DFT results

formula & space group & case & functional & result \\
\hline
intermetallic Ti3CuZn2 & #123 & (110)-oriented surface, 7.8 Å thin film & r²SCAN & density of states N(E) averaged over approximately E_F ± 0.2 eV 1.222 states/eV per atom \\
intermetallic Ba3Ga2 & #15 & (110)-oriented surface, 18.4 Å thin film & GGA-PBEsol & density of states N(E) averaged over approximately E_F ± 0.2 eV 0.783 states/eV per atom \\
Ta2W3S10 & Cm & sheet, 2 layers & r²SCAN & density of states N(E) averaged over approximately E_F ± 0.2 eV 0.302 states/eV per atom \\
intermetallic VGa2Al8 & #2 & (001)-oriented surface, 20.8 Å thin film & GGA-PBEsol & density of states N(E) averaged over approximately E_F ± 0.2 eV 0.549 states/eV per atom \\
Sc2Al3Ge2 (scandium aluminum germanide) & - & (100) slab, ca. 10 Å thick, in the ordered crystal's own setting, outermost Al sites occupied by Mg & mBEEF & density of states N(E) averaged over approximately E_F ± 0.2 eV 0.361 states/eV per atom \\
ZrPtSi (zirconium platinum silicide) & #186 & (10-10)-oriented surface, 14.6 Å thin film & HSE & density of states N(E) averaged over approximately E_F ± 0.2 eV 0.307 states/eV per atom \\
intermetallic Pt4NiAu & #123 & (110)-oriented surface, 7.8 Å thin film & GGA-PBEsol & density of states N(E) averaged over approximately E_F ± 0.2 eV 1.472 states/eV per atom; degree of spin polarisation around E_F -21.85 %; largest local spin magnetic moment μ_spin 0.750 μ_B \\
Sc3NiAl3Si2 & P-62m & (10-10) surface, 17.0 Å film & HSE & density of states N(E) averaged over approximately E_F ± 0.2 eV 0.305 states/eV per atom \\
Heusler Ni2CuSb & - & (110)-oriented surface, 10.4 Å thin film & HSE & density of states N(E) averaged over approximately E_F ± 0.2 eV 0.363 states/eV per atom \\
intermetallic TiPd & #123 & (110)-oriented surface, 21.7 Å thin film & HSE & density of states N(E) averaged over approximately E_F ± 0.2 eV 0.980 states/eV per atom \\
intermetallic Ta4Mo5 & #139 & (110)-oriented surface, 13.6 Å thin film & rev-vdW-DF2 & density of states N(E) averaged over approximately E_F ± 0.2 eV 0.770 states/eV per atom \\
intermetallic MnFe3Ni & #107 & (110)-oriented surface, 7.9 Å thin film & GGA-PBEsol & density of states N(E) averaged over approximately E_F ± 0.2 eV 1.464 states/eV per atom; degree of spin polarisation around E_F -18.20 %; largest local spin magnetic moment μ_spin 2.794 μ_B \\
intermetallic Ti8Ir2Ga & #12 & (110)-oriented surface, 12.3 Å thin film & r²SCAN & density of states N(E) averaged over approximately E_F ± 0.2 eV 1.052 states/eV per atom \\
TiTaZnC (titanium tantalum zinc carbide) & #160 & (11-20)-oriented surface, 7.7 Å thin film & HSE & density of states N(E) averaged over approximately E_F ± 0.2 eV 0.430 states/eV per atom \\
ordered Mg1.5Zn0.5In & #123 & - & WC & density of states N(E) averaged over approximately E_F ± 0.2 eV 0.389 states/eV per atom \\
intermetallic Ba2SrAu6 & #191 & (10-10)-oriented surface, 14.3 Å thin film & r²SCAN+SOC & density of states N(E) averaged over approximately E_F ± 0.2 eV 0.259 states/eV per atom \\
intermetallic WRu5 & - & (10-10) slab, approximately 8 Å in thickness, {11-20}-oriented in the parent hexagonal frame, iridium in place of the outermost ruthenium & r²SCAN & density of states N(E) averaged over approximately E_F ± 0.2 eV 1.012 states/eV per atom \\
intermetallic FeIr2Pt & #119 & (100)-oriented surface, 7.6 Å thin film & MS-PBEl & density of states N(E) averaged over approximately E_F ± 0.2 eV 0.946 states/eV per atom; degree of spin polarisation around E_F -11.94 %; largest local spin magnetic moment μ_spin 3.217 μ_B \\
BaPd2Sn2 & P4/nmm & (100) surface, 7.1 Å film & r²SCAN+D3(BJ)-ATM & density of states N(E) averaged over approximately E_F ± 0.2 eV 0.702 states/eV per atom \\
intermetallic TaW2Mo & #216 & (110)-oriented surface, 11.2 Å thin film & GGA-PBEsol & density of states N(E) averaged over approximately E_F ± 0.2 eV 0.676 states/eV per atom \\
intermetallic Ti3Mo2 & #166 & - & HSE12s & density of states N(E) averaged over approximately E_F ± 0.2 eV 0.827 states/eV per atom \\
HfNi2Te3 & C2/m & (001) surface, 7.1 Å film & GGA-PBEsol & density of states N(E) averaged over approximately E_F ± 0.2 eV 0.743 states/eV per atom \\
intermetallic Au4CuGa & #65 & (010)-oriented surface, 10.9 Å thin film & HSE & density of states N(E) averaged over approximately E_F ± 0.2 eV 0.280 states/eV per atom \\
La2WMoC3 (lanthanum tungsten molybdenum carbide) & #8 & (010)-oriented surface, 5.1 Å thin film & HSE & density of states N(E) averaged over approximately E_F ± 0.2 eV 0.274 states/eV per atom \\